crystal & case & functional & remark & result \\
\hline
α-quartz silicon(IV) oxide & C_O defect, charge -1, spin 1/2, about C1 symmetry, nucleus: Si with 3 O at 1.65 to 1.66 Å and 1 C at 1.74 Å, 1.74 Å from the atom with the most spin & HSE06 & the isotropic part lacks core polarization & eigenvalue of A(²⁹Si) closest to zero 38.1 MHz; intermediate-magnitude principal value of the ²⁹Si hyperfine tensor 48.5 MHz; ²⁹Si A-tensor eigenvalue of greatest magnitude 50.4 MHz \\
gaseous C2F3 & name: trifluorovinyl radical & ωB97M-V//ωB97X-D3(BJ) & a ground state's spin is unsure & ΔE_relax (cation, neutral geometry → cation geometry) -0.55 eV \\
the gas-phase reaction GeCl3(Me-amd) → GeCl3 + Me-amd & Me-amd: N,N'-dimethylacetamidinato & a collision-limit estimate on ωB97M-V//PBE0-D3(BJ) & not checked against measurements; unsure, as CCSD(T) disagrees & log10(k∞,max/s⁻¹) at 200 °C -15.0; log10(k∞,max/s⁻¹) at 300 °C -8.9; log10(k∞,max/s⁻¹) at 400 °C -4.6 \\
gaseous MoCl4I & name: tetrachloroiodomolybdenum & B2GP-PLYP-D3(BJ)//ωB97X-D3(BJ) & not checked against measurements; spin-contaminated; an electronic state is unsure; probably a little low, as the bonds to iodine come out too short & anion VDE 4.69 eV \\
surface reaction BH3* → BH2* + H* over Ru(0001) in the presence of 2.5 adsorbed acac groups per nm² & 1.59 nm² cell, acac: acetylacetonate & rev-vdW-DF2 & this method missed its lab check on clean surfaces' barriers; the top lies below the separated reactants or products & intrinsic activation energy of the surface step, from the adsorbed reactant 0.31 eV; activation barrier for the back reaction starting from separately adsorbed products -0.04 eV \\
amorphous InGaZnO4 (a-InGaZnO4) & O atom (bonded to 1 In, 2 Ga and 1 Zn; 3.09 Å from the defect) at an O vacancy (charge 0; the missing O was bonded to 2 Ga and 1 Zn; nearest metals Ga at 1.6 Å, Ga at 1.6 Å, Zn at 2.0 Å, Zn at 3.8 Å and In at 3.8 Å) & LAK on r2SCAN geometries & such values missed their lab check; a learned potential made the glass & NQCC C_Q for ¹⁷O 2.82 MHz \\
SiH2(NHtBu)2 adsorbed on amorphous HfO2 with 6.7 OH per nm² & coverage 0.42 per nm², intact & r2SCAN+rVV10 & not checked against measurements; one small patch, and a learned potential made the glass & electronic adsorption energy ΔE_ads, exothermic negative -1.35 eV \\
HF adsorbed on an amorphous Si3N4 surface carrying 4.3 F and 4.3 NH per nm² & molecular adsorption, coverage 0.86 nm⁻² & ωB97M-V//r2SCAN+rVV10 & not checked against measurements; one small patch, and a learned potential made the glass; the surface is metastable, as it has a lower form & electronic adsorption energy ΔE_ads, exothermic negative -0.54 eV \\
clean Si(001)-2×1 & band of the Si-H stretch of SiH bonded to three Si (one mode per cell) at the reacting site after the step BH3(g) → BH2* + H* (at the two atoms of one dimer (bare Si and bare Si)), 2.4 nm² cell & r2SCAN+rVV10 & the product may have lower forms & average length of the stretching bonds 1.498 angstrom; bond-projected interatomic force constant in Cartesian coordinates 15.5 eV/Å² \\
wz-GaN with a cation-site Gd concentration of 16.7% & film orientation (0001), +3% biaxial strain, Ga40Gd8N48 simulation cell, one quasi-random structure & r2SCAN+rVV10 & not checked against measurements & static dielectric constant perpendicular to c at fixed strain 11.83; ε∥(0) for E ∥ c at fixed strain 13.67 \\
the reaction Al(CH3)2Cl2* → Al(CH3)Cl2* + CH3* on Al-terminated RuAl(100) & - & RPBE//rev-vdW-DF2 & this method puts whole depositions too far uphill & reaction energy E_rxn, non-interacting separate adsorbates -0.49 eV \\
B/P co-doped amorphous silica (3 B and 2 P per 14 Si, Si28B6P4O75 supercell) & reaction Si-O + H2O → Si-OH + H-O of one molecule with one Si-O bond, for one representative 1.61 Å Si–O bond, attacked Si coordinated by 4 O, leaving O by 2 Si, Si–O–Si angle 144° & PBE0-D3(BJ) on r2SCAN+rVV10 geometries & the same calculation in r2SCAN+rVV10 missed its lab check on reaction energies; the glass is a bond-switching model & product-state energy with the free molecule plus empty glass as the zero of energy (negative = more stable) 0.63 eV \\